PtGeSb2Te5 (#156), indium dopant on a germanium site (InGe), 1 of 4 replaced / rev-vdW-DF2 / lattice constant a: 4.180 Å / lattice constant c: 16.93 Å / mean distance from the doped site to its 6 nearest neighbours: 3.088 Å / change in volume per atom: 1.088 %
TaMoN2 (#156), phosphorus dopant on a nitrogen site (PN) (site 2 of 4), 1 of 16 replaced / r²SCAN+rVV10 (remark: doubtful: it includes the strain energy of another functional's geometry) / substitution energy: 1.63 eV